hydroxylated monoclinic HfO2(-111) with 2.3 terminal and 2.3 bridging OH per nm², after adsorption of 6.1 HCl per nm², reaction HCl(g) → HCl(surface, split or whole), 1.31 nm² cell by HSE06//r2SCAN+rVV10 (remark: not checked against measurements) => mean reaction energy between zero coverage and this coverage -1.05 eV, mean energy of reaction for raising the coverage from 4.6 per nm² to this value -0.24 eV
O_i in a-InGaZnO4, at a site where it rests at charge 0 as a peroxide ion, with O bonded to Ga at 1.88 Å, Zn at 2.07 Å, and O bonded to Zn at 2.00 Å, Zn at 2.22 Å, Fermi level at the conduction band minimum, against ½O2 by HISS (remark: a learned potential made the glass; not checked against measurements, and a related check on crystals missed; one site in one model; includes a lasting rearrangement of the glass) => energy of formation for charge state -2 -1.89 eV
H migration (outward) at ScSi(010) (Sc termination), axes c < a < b, 1.7 H atoms/nm², from its most stable site 2.15 to 4.3 Å deep to that up to 2.15 Å deep, no tunneling by rev-vdW-DF2 + harmonic transition-state theory (remark: not checked against measurements; run without spin, though it may be magnetic) => log₁₀(k/s⁻¹) at 200 °C 3.1, log₁₀(k/s⁻¹) at 300 °C 4.8, log₁₀(k/s⁻¹) at 400 °C 6.1
adsorbate-free Mo(110), reaction TiCl4 → TiCl3* + Cl* (dissociative adsorption), 1.12 nm² cell by RPBE//r2SCAN+rVV10 (remark: not checked against measurements) => adsorption energy before reaction (negative if bound) -1.68 eV, E(product, best site found) − E(separated reactants) -1.69 eV